r²SCAN run on ordered Sn0.125Si0.375Ge0.5 in #215 finished: mixing energy relative to SiGe and SnGe in the F-43m structure = 41.68 meV atom⁻¹
WC run on ordered Sn0.25Si0.25Ge0.5 in #115 (remark: doubtful: it includes the strain energy of another functional's geometry) finished: mixing energy relative to SiGe and SnGe in the F-43m structure = 49.42 meV atom⁻¹
MACE-MPA-0 (machine-learned potential) run on ordered Sn0.375Si0.125Ge0.5 in #215 finished: mixing energy relative to SiGe and SnGe in the F-43m structure = 39.08 meV atom⁻¹